Simulation summary

C4H5N3O5 in P-1, triclinic, -3.6% equibiaxial strain in (001), other strain components zero
functional: r²SCAN+D3(BJ)
⟨dNN⟩: 1.140 Å
d_min(N–first shell): 1.035 Å
maximum distance from N to its first-shell neighbors: 1.350 Å

Hf3Te2Se in C2/m, monoclinic, in the Ti3Te2Se lattice
functional: r²SCAN+D3(BJ)
⟨dNN⟩: 2.720 Å
mean distance between the hafnium site and the 9 closest atoms: 2.931 Å

MnFe in Cmmm, orthorhombic, +2.4% equibiaxial strain in (010), other strain components zero
functional: GGA-PBEsol
remark: doubtful
⟨dNN⟩: 2.461 Å
d_min(Mn–first shell): 2.463 Å
maximum distance from Mn to its first-shell neighbors: 2.513 Å

Pb2Sc2O5 in P4/mmm, on the lattice of Ba2Sc2O5
functional: HSE
⟨dNN⟩: 2.225 Å
first-shell ⟨d⟩ at the Pb site: 2.926 Å

Al4BAs4Sb in R3m, rhombohedral, in the Ga4BAs4Sb lattice
functional: r²SCAN
⟨dNN⟩: 2.367 Å
mean distance between the aluminum site and the 4 closest atoms: 2.470 Å

Nb4W2Mo3 in P-3m1, trigonal, +1% equibiaxial strain in (0001), other strain components zero
functional: r²SCAN
⟨dNN⟩: 2.747 Å
d_min(W–first shell): 2.701 Å
maximum distance from W to its first-shell neighbors: 2.836 Å

Ca2IrBiO6 in P-1, on the lattice of Sr2IrBiO6
functional: GGA-PBEsol
⟨dNN⟩: 2.088 Å
mean distance between the calcium site and the 5 closest atoms: 2.394 Å

SrPb2N2 in P-3m1, trigonal, in the SrCa2N2 lattice
functional: r²SCAN
⟨dNN⟩: 2.540 Å
mean distance between the lead site and the 4 closest atoms: 2.694 Å

Ba3CaHf2O8 in P-3m1, trigonal, in the Ba3CaGe2O8 lattice
functional: HSE
⟨dNN⟩: 2.055 Å
mean distance between the hafnium site and the 4 closest atoms: 1.909 Å

BeCu2PbSe4 in Ama2, orthorhombic, strained +4.5% in shear between [010] and [001]
functional: r²SCAN
⟨dNN⟩: 2.361 Å
d_min(Se–first shell): 2.255 Å
maximum distance from Se to its first-shell neighbors: 2.464 Å

Ca2SnTe5 in Cm, on the lattice of Ba2SnTe5
functional: r²SCAN
⟨dNN⟩: 2.904 Å
mean distance between the calcium site and the 8 closest atoms: 3.772 Å

BN in Fmm2, orthorhombic, strained +1.5% in shear between [100] and [010]
functional: r²SCAN+rVV10
⟨dNN⟩: 1.444 Å
d_min(B–first shell): 1.444 Å
maximum distance from B to its first-shell neighbors: 1.445 Å

Ti in P6/mmm, +2.4% shear strain between [11-20] and [1-100]
functional: r²SCAN
⟨dNN⟩: 2.678 Å
d_min(Ti–first shell): 2.606 Å
maximum distance from Ti to its first-shell neighbors: 3.015 Å

Fe4Co4PtNi in Amm2, orthorhombic, -4.5% uniaxial deformation along [001], cell otherwise fixed
functional: GGA-PBEsol
⟨dNN⟩: 2.426 Å
d_min(Fe–first shell): 2.389 Å
maximum distance from Fe to its first-shell neighbors: 2.529 Å

Ca2TiO3F2 in P4/nmm, on the lattice of Sr2TiO3F2
functional: HSE
⟨dNN⟩: 2.121 Å
first-shell ⟨d⟩ at the Ca site: 2.509 Å

PdFe2Te4 in C2/m, monoclinic, ↑↑↓↓
functional: GGA-PBEsol
⟨dNN⟩: 2.576 Å

K2TeI6 in I4/m, tetragonal, in the K2TeAt6 lattice
functional: HSE
⟨dNN⟩: 3.137 Å
first-shell ⟨d⟩ at the I site: 2.942 Å

Ca4ZnCu5In2 in Amm2, orthorhombic, in the Ca4ZnCu5Al2 lattice
functional: r²SCAN
⟨dNN⟩: 2.743 Å
mean distance between the indium site and the 6 closest atoms: 2.703 Å

YCuSTe in P21/c, +1.5% shear strain between [010] and [100]
functional: HSE
⟨dNN⟩: 2.491 Å
d_min(Cu–first shell): 2.295 Å
maximum distance from Cu to its first-shell neighbors: 2.678 Å

V3AlN in Cmcm, on the lattice of V3GaN
functional: r²SCAN
⟨dNN⟩: 2.101 Å
mean distance between the aluminum site and the 8 closest atoms: 2.575 Å

Nb2W5 in R-3m, rhombohedral, +2% equibiaxial strain in (11-20), other strain components zero
functional: r²SCAN
⟨dNN⟩: 2.768 Å
d_min(Nb–first shell): 2.792 Å
maximum distance from Nb to its first-shell neighbors: 2.892 Å

NiAs-type NbS, +3% uniaxial deformation along [1-100], cell otherwise fixed
functional: r²SCAN
⟨dNN⟩: 2.544 Å
d_min(S–first shell): 2.544 Å
maximum distance from S to its first-shell neighbors: 2.551 Å

C18H18Cl2N2O2 in P-1, triclinic, -3% equibiaxial strain in (010), other strain components zero
functional: r²SCAN+D3(BJ)
⟨dNN⟩: 1.138 Å
d_min(Cl–first shell): 1.740 Å
maximum distance from Cl to its first-shell neighbors: 1.740 Å

B20 MnSi in P213, +1.5% uniaxial strain along [001], other dimensions held
functional: GGA-PBEsol
⟨dNN⟩: 2.276 Å
d_min(Mn–first shell): 2.276 Å
maximum distance from Mn to its first-shell neighbors: 2.781 Å

CoGeO2 in Cm, monoclinic, in the MnGeO2 lattice
functional: r²SCAN+rVV10
⟨dNN⟩: 1.914 Å
mean distance between the cobalt site and the 4 closest atoms: 2.054 Å

NaCl-type YSb, in the USb lattice
functional: GGA-PBEsol
⟨dNN⟩: 3.046 Å
mean distance between the yttrium site and the 6 closest atoms: 3.046 Å

Sc8In2AlGa in Imm2, orthorhombic, +4.5% equibiaxial strain in (100), other strain components zero
functional: r²SCAN
⟨dNN⟩: 2.994 Å
d_min(Al–first shell): 2.941 Å
maximum distance from Al to its first-shell neighbors: 3.407 Å

TaNb2CN2 in P3m1, on the lattice of TaW2CN2
functional: r²SCAN
⟨dNN⟩: 2.197 Å
mean distance between the niobium site and the 6 closest atoms: 2.208 Å

ScMnPb in P4/nmm, on the lattice of ScMnGe
functional: GGA-PBEsol
⟨dNN⟩: 2.638 Å
mean distance between the lead site and the 9 closest atoms: 2.669 Å

Ga5P3As2 in C2, monoclinic, strained +2.25% in shear between [010] and [001]
functional: HSE
⟨dNN⟩: 2.380 Å
d_min(As–first shell): 2.440 Å
maximum distance from As to its first-shell neighbors: 2.464 Å

Pb2MgS3 in I4/mmm, tetragonal, in the Pb2CdS3 lattice
functional: r²SCAN
⟨dNN⟩: 2.623 Å
mean distance between the magnesium site and the 6 closest atoms: 2.797 Å

MnI3 in P63/mcm, spins up-up-down-down
functional: rev-vdW-DF2
⟨dNN⟩: 2.760 Å